Calculated properties

We ran r2SCAN on Sr$_{2}$Pt$_{2}$Ag (C2/c, no. 15) and found that its ratio of absorption cross-section to particle volume for a small sphere suspended in water at wavelengths of 400 to 700 nm is 20 μm²/μm³ and its ratio of absorption cross-section to particle volume for a small sphere suspended in water at wavelengths of 700 to 1350 nm is 8.2 μm²/μm³. When C$_{17}$H$_{17}$NO (P2$_{1}$, no. 4) is calculated with r²SCAN+rVV10, the calculated volume deformation potential of the minimum direct band gap is 1.65 eV and the bulk modulus under hydrostatic loading is 12.3 GPa. When Fe$_{3}$PtAl$_{4}$ (P4/mmm, no. 123) is calculated with r2SCAN (remark: metallic, and in good metals electrons carry most of the heat), the B/G is 1.57, the v$_{l}$ is 5.77 km s⁻¹, the shear sound velocity is 3.39 km s⁻¹, the mean sound velocity v$_{m}$ is 3.75 km s⁻¹, the T$_{D}$ is 478 K and the glass limit of κ$_{lat}$ is 1.3 W/(m·K). When Sr5Al9 (R-3m) is calculated with r2SCAN, the bulk modulus is 46 GPa.